Calculated properties

We ran PET-OMAD-S (machine-learned potential) on Na4AuBr2Cl (space group #10) and found that its bulk elastic modulus is 23 GPa.
We ran GGA-PBEsol on Cd4MgSeTe4 (space group I-4m2) and found that its bulk elastic modulus is 42 GPa.
We ran GFN1-xTB (tight binding) on Ga4P2AsSb (space group #121) and found that its bulk elastic modulus is 63 GPa.
When NaAsS2 (space group #15) is calculated with N12, the bulk elastic modulus is 24 GPa.
When TaNbP2O10 (space group #38) is calculated with GGA-PBEsol, the bulk elastic modulus is 125 GPa.
When K2HSBr (space group #11) is calculated with GGA-PBEsol, the bulk elastic modulus is 15 GPa.
We ran HISS on CdZn4S3Te2 (space group #160) and found that its bulk elastic modulus is 63 GPa.
When Zr6InZn (space group #200) is calculated with SevenNet-l3i5 (machine-learned potential), the bulk elastic modulus is 82 GPa.